Computed values

(010) NbV₂W₃Mo₆ surface [Cmmm, #65], thickness t = 9.4 Å by HSE06 -> density of states N(E) averaged over approximately EF ± 0.2 eV 0.665 states/eV per atom
(110) WPd₅Cu₄ surface [P4/mmm, #123], thickness t = 7.9 Å by r2SCAN -> density of states N(E) averaged over approximately EF ± 0.2 eV 0.662 states/eV per atom
(100) NiIn₃ surface [P4₂/mnm, #136], thickness t = 13.5 Å by HSEsol -> density of states N(E) averaged over approximately EF ± 0.2 eV 0.408 states/eV per atom
(100) W₂Mo₉ surface [C2/m, #12], thickness t = 9.6 Å by PBEsol -> density of states N(E) averaged over approximately EF ± 0.2 eV 0.840 states/eV per atom
CeIr₂Ge₂ [P4/nmm, #129] by SOGGA -> density of states N(E) averaged over approximately EF ± 0.2 eV 0.957 states/eV per atom, electron spin polarization in an energy window around EF 29.17 %, highest spin moment of any atom 0.401 Bohr magnetons
MnCu₂Ga [Fm3̄m, #225] by PBEsol -> density of states N(E) averaged over approximately EF ± 0.2 eV 0.327 states/eV per atom, mean magnitude of the group velocity on the Fermi surface 7.481 10⁵ m/s, electron spin polarization in an energy window around EF 1.73 %, highest spin moment of any atom 3.324 Bohr magnetons, Voigt–Reuss–Hill shear modulus 35.59 GPa, isotropic Young's modulus in the Voigt–Reuss–Hill (VRH) scheme 98.64 GPa
(100) HfFeP surface [Pnma, #62], thickness t = 12.4 Å by PBEsol -> density of states N(E) averaged over approximately EF ± 0.2 eV 0.735 states/eV per atom
(010) Sr₂Au₂Sb surface [Immm, #71], thickness t = 9.9 Å by mBEEF (remark: doubtful) -> density of states N(E) averaged over approximately EF ± 0.2 eV 0.356 states/eV per atom
(001) SrPd₄Si₂ surface [P4₂/mnm, #136], thickness t = 3.8 Å by r2SCAN (remark: doubtful) -> density of states N(E) averaged over approximately EF ± 0.2 eV 0.646 states/eV per atom
(100) CaNiGe surface [P4/nmm, #129], thickness t = 8.3 Å by HISS -> density of states N(E) averaged over approximately EF ± 0.2 eV 0.451 states/eV per atom
(112̄0) BaAuO₂ surface [R3̄m, #166], thickness t = 8.4 Å by BEEF-vdW -> density of states N(E) averaged over approximately EF ± 0.2 eV 1.676 states/eV per atom
Y2FeC2 [C2/m], (001) surface, 22.5 Å film by PBEsol -> density of states N(E) averaged over approximately EF ± 0.2 eV 0.652 states/eV per atom, electron spin polarization in an energy window around EF 11.92 %, highest spin moment of any atom 0.618 Bohr magnetons
(101) Ruddlesden-Popper Sr₃Fe₂O₆ surface [I4/mmm, #139], thickness t = 11.2 Å by r²SCAN+rVV10 (remark: not the ground state) -> density of states N(E) averaged over approximately EF ± 0.2 eV 0.146 states/eV per atom, electron spin polarization in an energy window around EF -43.81 %, highest spin moment of any atom 3.773 Bohr magnetons
SrLaIr2Ga2 [P-3m1], (11-20) surface, 8.6 Å film by HSEsol -> density of states N(E) averaged over approximately EF ± 0.2 eV 0.462 states/eV per atom
Cu₂VS₄ [P4̄2m, #111] by HSE06+D3(BJ) -> density of states N(E) averaged over approximately EF ± 0.2 eV 0.633 states/eV per atom
(101) Y₃ScAg₂ surface [P4/mmm, #123], thickness t = 13.6 Å by r²SCAN+SOC -> density of states N(E) averaged over approximately EF ± 0.2 eV 1.074 states/eV per atom